DFT results

W4Nb3Mo (Cm), +1.5% biaxial strain in the (001) plane, other dimensions held by PET-MAD-S 1.6 (machine-learned potential) (remark: without LO-TO splitting) => highest optical phonon frequency at Γ 218 1/cm